Simulation summary

compound  space group  case  theory  remark  average electron effective mass [m_e]
Al6P3As2Sb  P3m1, #156  -  PW91  doubtful  0.22
HfSnTi2O8  P2, #3  -  PBE  -  3.86
GaAl5As6  Pmm2  -  PBE+D4  -  0.10
Zn4GeSiO8  P3m1  -  mBJ  -  0.41
LiBaLaTeO6  F-43m, #216  -  r2SCAN  doubtful  2.13
ordered SnGe0.5Si1.5N4  Pm, #6  +2.25% (001) biaxial strain, out-of-plane dimension fixed  PBEsol  -  0.29
trigonal Se  -  -2.25% [11-20] uniaxial strain, lateral dimensions fixed  PBE+D3(BJ)  -  0.09
In3Se2S  -  ultrathin sheet  PBEsol  -  0.20
ordered Mg0.25Cd0.25Zn0.5O  Pm, #6  -  r2SCAN+D3(BJ)  -  0.22
ordered Sn0.5Si0.5P  R3m, #160  -  rev-vdW-DF2  -  0.31
Pb2HfTiO6  Fm-3m  -  r2SCAN  -  0.84
Pb2HfSnO6  P4/mmm, #123  -  LDA  -  0.28
In3Al2GaSe6  -  ultrathin sheet, using the In3Al2GaS6 cell parameters  PBEsol  doubtful  0.47
CaCO3  Pnma  -1% biaxial strain in the (010) plane  PBE+D3(BJ)  -  1.39
LiLaTe2O8  I-4, #82  -  PBEsol  -  0.47
PbF2  P2_12_12_1, #19  using the SnF2 cell parameters  PBEsol  -  0.72
ordered Hf0.25Zr0.75Se2  I-42m, #121  -  PBEsol  -  0.20
ZrOS  P3m1, #156  -  LDA  -  0.88
Na2Zn2CSe  P4mm, #99  ε_[110] = +3%, uniaxial  PBE+D3(BJ)  -  0.12
ZrBr4  P2/c, #13  using the ZrCl4 cell parameters  r2SCAN+D3(BJ)  doubtful: the result may have an error that comes from the set-up or the analysis  1.32
ZnSiN2  P3m1  -  PBE  -  0.22
Hg2MgZn3Se6  Cc, #9  -  PBE  -  0.06
SbP4TaO10  Pc, #7  -1.5% (010) biaxial strain, out-of-plane dimension fixed  PBE  -  1.92
ordered In0.5GaAl0.5O3  Cm, #8  -  LAK  -  0.28